Task: estimate the PBE result for a sheet of Bi4Te3Se3.
Answer: length of lattice vector a 4.299 Å, unit cell dimension b 7.454 Å and thickness excluding van der Waals radii 7.443 Å